Calculated properties

HSE06 hybrid DFT run on Ta2Mo (C2/m), W_Mo center, 1 of 12 replaced finished: ΔE_sub = 0.24 eV
DFT (PBEsol) run on FeCoPt (P-6m2), (11-20)-oriented surface, d_slab = 4.1 Å finished: surface energy σ = 2.17 J m-2
DFT (PBEsol) run on RhIn2S4 (Imma), P_S center (next to 3 In and 1 Rh), 1 of 16 replaced finished: ΔE_sub = 1.03 eV
DFT (PBEsol) run on CoSi4 (P3121), Sn_Si center (site 2 of 3), 1 of 24 replaced finished: average DOS within approximately ±0.4 eV of the Fermi level = 0.240 states/eV per atom
SCAN run on Cr23C6 (Fm-3m) finished: average DOS within approximately ±0.4 eV of the Fermi level = 0.781 states/eV per atom
r2SCAN meta-GGA run on titanium monoxide (P-62m), Sr_Ti center (6-fold site), 1 of 18 replaced finished: average DOS within approximately ±0.4 eV of the Fermi level = 0.199 states/eV per atom
vdW-DF3-opt2 run on Sb2S2Te (R3m), two-dimensional crystal, thickness 1 layer finished: calculated smallest valence-to-conduction band gap at the same k-point = 1.148 eV
vdW-DF-C09 run on Cd4Hg3Te7 (C2) finished: calculated energy separation between the highest filled and lowest empty states = 0.045 eV